First-principles data

Compound & Space group & Theory & Remark & Energy of mixing from ScCdInC2 and ScCdGaC2 in the P-4m2 structure [meV/atom] \\
\hline
Sc2Cd2InGaC4 & I-42m & LDA & doubtful: it includes the strain energy of another functional's geometry & -1.970 \\